lone W adatom on two epitaxial Zn monolayers strained to the in-plane lattice of the underlying Cu(111)
functional: transition-state theory on RPBE with r²SCAN+rVV10's prefactor
remark: not checked against measurements; the adatom is metastable, as it's lower once it enters or rearranges the surface; functionals disagree on its spin; the added element's arrangement is assumed
surface-diffusion hop rate per path, lowest-barrier direction, 25 °C: 0.0023 s⁻¹
surface-diffusion hop rate per path, lowest-barrier direction, 100 °C: 2.7 s⁻¹
surface-diffusion hop rate per path, lowest-barrier direction, 250 °C: 8800 s⁻¹
surface-diffusion hop rate per path, lowest-barrier direction, 400 °C: 770000 s⁻¹